DFT results

Sc at the Σ11 (113)[1-10] symmetric tilt grain boundary of fcc Cu, substituting on the most open Cu site, one solute atom per 0.85 nm² / r²SCAN (remark: this method missed its lab check) / solute binding energy relative to a substitutional site in bulk Cu, negative if bound: -0.36 eV
polar orthorhombic (Pca21) Hf0.5Zr0.5O2 with Ti on 6.25% of the cation sites, (111) film at 0% biaxial strain, one quasi-random Hf15Zr15Ti2O64 cell, uniform polarization reversal with the polar and spacer layers swapping roles / r2SCAN+rVV10 / mean anion travel with respect to the cation sublattice: 0.565 Å / path-averaged Z* per anion: -1.96 e
aqueous [AgI2]⁻ ion, linear, singlet / ωB97M-V/SMD//B3LYP-D4 with no outer waters / E_HOMO: -8.517 eV / lowest unoccupied molecular orbital (LUMO) energy (state may be diffuse): 0.721 eV / implicit solvation energy: -175.2 kJ/mol / dipole moment relative to the centre of mass: 0.01 D
the transition state in the aqueous oxidation of the Ge-Si bond of GeH(SiH3)2-SiH3 (a cluster model of SiGe) by H2O2, 3 further explicit waters, etchant at 1 mol/L, one-step oxidation; at this point: Ge-O forms, Si-O forms, Ge-Si breaks, O-O breaks and 4 H transfers / B3LYP-D4/C-PCM / Ge–Si distance to the leaving group: 2.584 Å / imag. freq. (abs. value): 293 cm^-1 / bond-forming Ge–O distance: 2.717 Å / forming bond–leaving group bond angle: 39 °
gaseous NClBr⁻, triplet, in loosely held pieces, anion of: bromochloronitrogen / B2GP-PLYP-D3(BJ)//ωB97X-D3(BJ) / relative electronic energy of the singlet (triplet = 0): 0.37 eV
clean (0001) facet of Ru, reaction HfCl4 → HfCl3* + Cl* at a full inhibitor layer of bis(dimethylamino)dimethylsilane (bound by SiMe2(NMe2)2 → SiC6H17N2* + ½ H2; 1.9 per nm²), less one molecule per cell,, 1.57 nm² cell, gas at 10 Pa / transition-state theory on r2SCAN+rVV10 (remark: not checked against measurements; with estimated vibrations) / Arrhenius activation energy of the reaction from the adsorbed state at 250 °C: 0.28 eV / log10(ν / s⁻¹) of the reaction out of the adsorbed state at 250 °C: 13.1 / log10 of the surface reaction rate constant relative to the adsorbed state, k in s⁻¹, T = 250 °C: 10.4 / log10 of the backward rate constant (s⁻¹) at 250 °C: 12.6 / log10 of the one-way (forward) rate per site in s⁻¹ at 250 °C, with no reverse reaction: 4.1
gas-phase reaction AgMe → Ag + Me / ωB97M(2)//PBE0-D3(BJ) / bond dissociation enthalpy at 298 K: 184.0 kJ/mol
gas-phase abstraction pathway from Ga(C2H5)3 + OH to Ga(CH3CH)(C2H5)2 + H2O / ωB97X-D3(BJ) / net atomic charge of Ga in the first product by Hirshfeld partitioning: 0.46 e / interatomic distance R(O-H) of the newly created bond in the second product: 0.96 Å / MBO of the newly formed O–H bond in product 2: 1.00 / Hirshfeld charge of the oxygen atom in the second product: -0.33 e
hydrogenated amorphous silicon (a-Si:H) containing 10% hydrogen (H12Si108 supercell), reaction Si-Si + HF → Si-F + H-Si of one molecule with one Si-Si bond, at one 2.36 Å bond picked as typical, with the attacked Si bonded to 4 Si, and the leaving Si to 4 Si at angles of 88°, 102° and 111° to the bond / transition-state theory on r2SCAN+rVV10 (remark: not checked against measurements; a learned potential made the glass; may be several orders of magnitude too high; the highest of 2 saddles; no tunnelling or back reaction) / log₁₀ k (k in s⁻¹, from the reactant complex, 25 °C): -2.0
a-Y2O3 on a-SiO2, O atom (bonded to 3 Y at 2.15 to 2.18 Å; 5.2 Å into the amorphous Y2O3 from the interface) in a stack / HSE06 ΔSCF (remark: atoms' shifts narrowly missed their lab check; one small model of the interface) / O 1s core-level shift with respect to the mean binding energy in the a-Y2O3 interior: -0.20 eV
(110) slab in vacuum with 7 cation layers cleaved from bulk rock-salt GaN (space group Fm-3m), bare / r2SCAN on r2SCAN+rVV10 geometries (remark: not checked against measurements; unsure, as the film's gap is nearly or fully closed in r2SCAN+rVV10; it may have no barrier to the lower form; only metastable) / surface energy per unit area (mean of both faces): 2.08 J/m² / excess energy over wurtzite bulk (P63mc): 1396.6 meV per cation / absolute vacuum-level difference between the two surfaces: 0.01 eV
amorphous SiO2 film surface with an areal OH density of 4.1/nm², reaction PhSH → SPh* + H* (by S-H scission, opening one of the surface's Si-O bonds; PhSH = benzenethiol), 1.45 nm² cell / ωB97M-V//r2SCAN+rVV10 (remark: not checked against measurements; one patch of a glass that a learned potential made; the slab has a lower form) / reaction energy with the products still adsorbed, referenced to the separated reactants: 0.01 eV
amorphous In-Zn oxide (In:Zn = 1:3), O atom (bonded to 1 In and 3 Zn; 2.73 Å from the defect) (the higher in shift of 2 such) at an O vacancy holding two H (charge 0; as two H on metals; the missing O was bonded to 2 In and 2 Zn; nearest metals Zn at 1.9 Å, Zn at 2.3 Å, In at 2.4 Å, In at 2.6 Å and Zn at 2.7 Å) / r²SCAN (remark: not checked against measurements; a learned potential made the glass; includes a lasting rearrangement of the glass; with the core hole its sign may differ) / O 1s binding energy shift in the initial-state approximation, relative to the O mean in the pristine film: 0.56 eV / defect-induced initial-state shift in the O 1s binding energy of the same atom: -0.03 eV
the reaction Rh(cod)(Cp)* → Rh(cod)* + (Cp)* on Rh(111) precovered with 10.2 H per nm², 1.57 nm² cell, cod: 1,5-cyclooctadiene / r2SCAN+rVV10//rev-vdW-DF2 (remark: the same calculation in rev-vdW-DF2 missed its lab check on clean surfaces' barriers; the clean surface's value is doubtful; the saddle is mainly another motion than the bond's breaking; the slab's lower magnetic state isn't used) / ΔΔE_TS (covered − clean, each vs. gas phase): 0.44 eV
the reaction SiHF* → SiF* + H* on Si-terminated CoSi2(111) / rev-vdW-DF2 / Si-H bond length in the transition state (breaking bond): 1.92 Å / rigid-slab imaginary frequency at the first-order saddle point, given as a positive number: 959 cm^-1 / net Bader charge on the adsorbate in the activated complex: -0.16 e / ΔE_ZPE‡ for the forward reaction: -0.12 eV
gas-phase reaction LaCp2(vinyl) → LaCp2 + vinyl / r2SCAN-D4//PBE0-D3(BJ) (remark: not checked against measurements) / bond dissociation enthalpy at 298 K: 303.7 kJ/mol
CaF2 [Fm-3m], cleavage along the (311) plane, fluorite-type structure, a corrugated cut whose sides interlock by 0.82 Å, with F outermost on both sides / r²SCAN (remark: this cut was chosen for its relaxed work, and a flat one may break fewer bonds; on a k-mesh that may miss the band edges) / computed bandgap at a rigid opening displacement of 0.15 Å: 7.87 eV / computed bandgap at a rigid opening displacement of 0.3 Å: 7.58 eV / computed bandgap at a rigid opening displacement of 0.45 Å: 7.27 eV / computed bandgap at a rigid opening displacement of 0.53 Å: 7.11 eV / computed bandgap at a rigid opening displacement of 0.6 Å: 6.97 eV / computed bandgap at a rigid opening displacement of 0.8 Å: 6.60 eV
gaseous Ru(EtCp)⁻, triplet, anion of: (ethylcyclopentadienyl)ruthenium / B2GP-PLYP-D3(BJ)//ωB97X-D3(BJ) (remark: the singlet is spin-contaminated, so the true gap is probably about twice this; a ground state's spin is unsure) / relative electronic energy of the singlet (triplet = 0): 0.25 eV
atomic H adsorbed on fluorinated hexagonal La2O3(0001), with 15.0 F per nm², coverage 0.83 per nm² / rev-vdW-DF2//r2SCAN+rVV10 (remark: not checked against measurements; one of several forms of this termination; the surface is metastable, as it has a lower form) / adsorption energy E_ads (negative = exothermic): -0.89 eV / binding energy relative to ½ H2 (negative = more stable than ½ H2): 1.54 eV
Ga-Zn-O in the amorphous phase (Ga:Zn at. ratio 1:5), Zn atom (with a share of the trapped electrons; neighbours O at 1.92 and 2.00 Å; nearest metal Ga at 2.34 Å; 4.21 Å from the defect) at an O vacancy holding one H (charge -1; as H on metal; the missing O was bonded to 2 Ga and 1 Zn; nearest metals Ga at 1.7 Å, Zn at 1.8 Å, Ga at 2.5 Å, Zn at 3.1 Å and Zn at 3.3 Å) / r²SCAN (remark: not checked against measurements; a learned potential made the glass; metals trap two of the electrons, and in HSE06 such forms are almost never as stable as charge +1; without the cell's charged background, about 0.2 eV higher per unit of positive charge; with the core hole its sign may differ) / Zn 1s binding energy shift in the initial-state approximation, relative to the Zn mean in the pristine film: 1.17 eV / defect-induced initial-state shift in the Zn 1s binding energy of the same atom: 0.57 eV
clean (110) facet of W, reaction Hf(OiPr)4 → C12H27HfO4* + H* (by C-H scission; Hf(OiPr)4 = tetraisopropoxohafnium) at a full inhibitor layer of bis(dimethylamino)dimethylsilane (bound by SiMe2(NMe2)2 → SiC4H12N* + C2H6N*; 1.3 per nm²), 1.48 nm² cell / r2SCAN+rVV10 (remark: not checked against measurements; the inhibitors move aside, over an unknown barrier) / reaction energy with the products still adsorbed, referenced to the separated reactants: -0.57 eV
pristine (100) surface of TiN, reaction MoO2Cl2 → MoO2Cl* + Cl* at a full inhibitor layer of trimethoxy(phenyl)silane (bound by SiPh(OMe)3 → SiC8H11O2* + CH3O*; 1.1 per nm²), less one molecule per cell,, 1.78 nm² cell, gas at 10 Pa / transition-state theory on rev-vdW-DF2//r2SCAN+rVV10 (remark: not checked against measurements; with estimated vibrations) / Arrhenius activation energy of the reaction from the adsorbed state at 400 °C: 0.72 eV / log10 of the surface reaction rate constant relative to the adsorbed state, k in s⁻¹, T = 400 °C: 7.8 / log10 of the backward rate constant (s⁻¹) at 400 °C: 9.6 / log10 of the one-way (forward) rate per site in s⁻¹ at 400 °C, with no reverse reaction: 4.2
SiH2F2* → SiHF2* + H* on Ni/Si-terminated NiSi(111) / harmonic transition-state theory on rev-vdW-DF2 (remark: this method missed its lab check on barriers) / lg(k_fwd/s⁻¹) at 200 °C: 9.5 / lg(k_fwd/s⁻¹) at 300 °C: 9.8 / lg(k_fwd/s⁻¹) at 400 °C: 10.0 / log10(k_rev/s⁻¹) at 300 °C, per site at unit coverages: 0.7 / log10 of the fraction of gas-phase collisions with the surface that lead to reaction at 300 °C: -3.2
gas-phase reaction WF6 + SiH(NH2)3 → WHF5 + SiF(NH2)3, second reactant: a molecular model of a hydride on nitride; surface modeled: silicon nitride / PW6B95-D3(BJ)//ωB97X-D3(BJ) (remark: not checked against measurements) / molar reaction enthalpy ΔrH at T = 298 K: 4.2 kJ/mol
ZnInGaO4 [R3m], beryllium substituting for indium, ordered model, charge -1, Be relaxed off the site, no free-carrier scattering, 1e20 defects/cm³, averaged over directions / PBEsol (partly with r2SCAN force constants) + T-matrix and Boltzmann transport (remark: the same calculation in r2SCAN missed its lab check on dopants that give free carriers; the real, disordered material conducts heat much less well) / LTC at 300 K with the defect modelled solely by its mass difference ΔM: 21.5 W m⁻¹ K⁻¹
single gallium solute atom on a substitutional site 2.4 Å below the (111) surface of aluminum / r2SCAN+rVV10 on rescaled rev-vdW-DF2 geometries (remark: the same calculation in rev-vdW-DF2 missed its lab check on pure metals) / ΔE for host + GaH3(g) → host with Ga in place of one Al + 3/2 H2(g) + Al(s): -1.39 eV / segregation energy ΔE_seg referenced to a like site 4.7 Å beneath the surface (negative values favour this site): -0.02 eV
ionizing collision of an electron with a free NiCl2(NH3) molecule producing NiCl(NH3) + Cl⁺ + 2e / CCSD(T)//ωB97X-D3(BJ) (remark: not checked against measurements) / 0 K thermochemical threshold energy: 16.11 eV
a (110) superlattice of perovskite SrTiO3 and LaAlO3, 3 and 1 cation planes in turn, stress-free / LDA (remark: not checked against measurements) / total energy relative to the perovskite end members (0.75 SrTiO3 + 0.25 LaAlO3): 28.5 meV per formula unit
C-type Y2O3, missing yttrium atom, charge +2, spin 3/2, on the Y site with 6 O at a mean 2.28 Å, about C2 symmetry / HSE (remark: the state is in doubt; the ground state is unsure) / combined contribution of all oxygen atoms to the net spin magnetisation: 3.03 electrons / combined contribution of all yttrium atoms to the net spin magnetisation: -0.03 electrons
NiSi2P3 [Imm2], r2SCAN structure, axes a < c < b / HSE06 + Boltzmann transport with a constant mean free path (remark: not checked against measurements) / transverse orbital magnetoresistance Δρ/ρ at Bλ = 100 T nm (averaged over three axes): 1.4 % / transverse orbital magnetoresistance Δρ/ρ at Bλ = 1000 T nm (averaged over three axes): 50 % / orbital contribution to the longitudinal magnetoresistance at Bλ = 100 T nm, averaged over x, y and z: 0.52 % / orbital contribution to the longitudinal magnetoresistance at Bλ = 1000 T nm, averaged over x, y and z: 20 %
CCCC on the Si-terminated (111) surface of NiSi2 / RPBE//rev-vdW-DF2 (remark: the same calculation in rev-vdW-DF2 missed its lab check; the surface itself rearranges) / ΔEf [CH4(g)/H2(g) reference]: 9.81 eV
β-Si3N4(10-10) slab, initially unpassivated, carrying adsorbed chlorine at an areal density of 4.5 atoms/nm², reaction 1/2 Cl2(g) → Cl(surface), 1.32 nm² cell / rev-vdW-DF2//r2SCAN+rVV10 (remark: not checked against measurements; a rebuilt layer, which a real surface needn't reach) / mean differential reaction energy over the range from zero to this coverage: -2.49 eV / interval-averaged reaction energy (coverage from 3.0/nm² to the current coverage): -1.39 eV